Simulation summary

Task: estimate the r²SCAN result for ordered Mg0.25Zn0.75S (space group P-43m, No. 215).
Answer: constant-volume temperature coefficient of the bandgap at 300 K -0.49 meV/K, electron-phonon zero-point renormalization of the band gap (fixed lattice) -126 meV and electron-phonon renormalization of the band gap at 300 K (fixed lattice) -222 meV

Task: estimate the r²SCAN result for gallium metaphosphate (space group Cc, No. 9).
Answer: elastic modulus c44 47.9 GPa, elastic modulus c55 56.3 GPa, elastic modulus c66 68.3 GPa, elastic modulus c15 -15.5 GPa, elastic modulus c25 -5.7 GPa and elastic modulus c35 -5.7 GPa

Q: What does r²SCAN give for Sr3Zn2Ge4 (space group C2/m, No. 12)?
A: The superconducting Tc (mu* = 0.10) is 0.33 K and the superconducting Tc (mu* = 0.16) is 0.00 K.

Q: What does r²SCAN give for Ba3Si6O12N2 (space group P-3, No. 147)?
A: The electron Fröhlich parameter α_e is 3.14, the electron polaron binding energy E_p is 155 meV, the polaron-renormalized electron effective mass is 1.0 m_0, the hole Fröhlich parameter α_h is 6.34 and the average LO phonon energy is 47 meV.

Q: What does r²SCAN give for praseodymium pentaphosphide (space group P2_1/m, No. 11) (for T = 300 K)?
A: The frequency ω at which the normalized cumulative κ_L reaches 50% is 53 1/cm and the frequency ω at which the normalized cumulative κ_L reaches 90% is 136 1/cm.

Q: What does r2SCAN+U give for Ni2FeAsO6 (space group R3, No. 146)?
A: The Ni-projected ⟨ω_ph⟩ is 239 1/cm, the Fe-projected ⟨ω_ph⟩ is 241 1/cm, the As-projected ⟨ω_ph⟩ is 302 1/cm and the O-projected ⟨ω_ph⟩ is 478 1/cm.

Q: What does r2SCAN+rVV10 give for sulvanite-type copper vanadium telluride?
A: The √⟨u²⟩ per Cartesian component for Cu at 298 K is 0.117 Å, the √⟨u²⟩ per Cartesian component for V at 298 K is 0.090 Å and the √⟨u²⟩ per Cartesian component for Te at 298 K is 0.104 Å.

Task: estimate the r²SCAN result for Au3AsS3 (space group R3c, No. 161) (for T = 600 K).
Answer: lattice thermal conductivity along the a axis 0.39 W/(m K), κ_L along b 0.39 W/(m K) and κ_L along c 0.46 W/(m K)

Q: What does r2SCAN+rVV10 and r2SCAN give for Ga4SnSb2Te (space group I-42m)?
A: The directionally averaged high-frequency permittivity is 15.64.

Q: What does r²SCAN give for SrZnPdF6 (space group P312)?
A: The √⟨u²⟩ per Cartesian component for Sr at 298 K is 0.100 Å, the √⟨u²⟩ per Cartesian component for Zn at 298 K is 0.104 Å, the √⟨u²⟩ per Cartesian component for Pd at 298 K is 0.099 Å and the √⟨u²⟩ per Cartesian component for F at 298 K is 0.137 Å.

Task: estimate the r2SCAN+rVV10 result for Bi2Sn3Se6 (space group R-3m, No. 166).
Answer: frequency of the highest phonon mode 175 1/cm, arithmetic mean of the phonon frequencies 95 1/cm, T_D derived from the average phonon frequency 183 K, maximum phonon gap 0 1/cm, ZPE 17.7 meV/atom and isochoric specific heat capacity (298 K) 0.216 J/g·K

Task: estimate the r²SCAN result for potassium enneahydridorhenate (space group P-62m, No. 189) (for T = 300 K).
Answer: κ_lat 1.1 W/(m K), isotopically pure lattice thermal conductivity 1.1 W/(m K), lattice contribution to the thermal conductivity with 100 nm grains 0.97 W/(m K), lattice thermal diffusivity 0.74 mm²/s, constant-volume volumetric heat capacity ρc_v 1.54 MJ/(m³ K) and anharmonic phonon line width in % of frequency (heat-capacity-weighted average) 7.1

Q: What does r2SCAN+rVV10 and r2SCAN give for Ag3TaTe2Se2 (space group Cmm2, No. 35) (remark: signs depend on the cell's orientation)?
A: The piezoelectric stress coefficient e15 is -0.08 C/m2, the piezoelectric stress coefficient e24 is 0.09 C/m2, the piezoelectric stress coefficient e31 is -0.04 C/m2, the piezoelectric stress coefficient e32 is 0.09 C/m2 and the piezoelectric stress coefficient e33 is 0.04 C/m2.

Q: What does r²SCAN give for Zn2NCl (space group Pna21) (remark: has imaginary modes)?
A: The ω_LO,max is 765 1/cm.

Task: estimate the r²SCAN result for K2Cu2GeS4 (space group P2/c, No. 13).
Answer: electron Fröhlich parameter α_e 1.65, electron polaron binding energy E_p 39 meV, polaron-renormalized electron effective mass 0.58 m_0, hole Fröhlich parameter α_h 4.12, h⁺ polaron binding energy 100 meV and average LO phonon energy 23 meV

Q: What does r²SCAN give for Sr2In2O5 (space group C2/m, No. 12) (for T = 300 K)?
A: The frequency ω at which the normalized cumulative κ_L reaches 50% is 58 1/cm and the frequency ω at which the normalized cumulative κ_L reaches 90% is 169 1/cm.